Computed values

At the PBEsol (partly with r2SCAN force constants) + T-matrix and Boltzmann transport level, the point defect As_O in monoclinic zirconia (threefold-coordinated O site, charge state +5, As relaxed off-site into an interstitial–vacancy-like configuration, free-carrier scattering neglected, defect concentration 1×10²⁰ cm⁻³, directionally averaged) (remark: the same calculation in r2SCAN missed its lab check on dopants that give free carriers; the defect's scattering is probably a little low; the host's anharmonic force constants fit less well than usual) shows a thermal conductivity (lattice part, 200 K) of 9.16 W/(m·K), a thermal conductivity (lattice part, 400 K) of 5.72 W/(m·K) and a thermal conductivity (lattice part, 600 K) of 4.37 W/(m·K).
At the r2SCAN + T-matrix and Boltzmann transport level, the point defect Co_Si in zinc-blende silicon carbide (charge 0, 1 unpaired e⁻, defect conc. 1E20/cm³) (remark: this method missed its lab check; leaves out scattering by the defect's spin or reorientation; rough, as its spin state depends on the k-points; rough, as a distortion around the defect is nearly unstable) shows a thermal conductivity (lattice part, 200 K) of 87.4 W/(m·K), a thermal conductivity (lattice part, 400 K) of 80.5 W/(m·K) and a thermal conductivity (lattice part, 600 K) of 66.4 W/(m·K).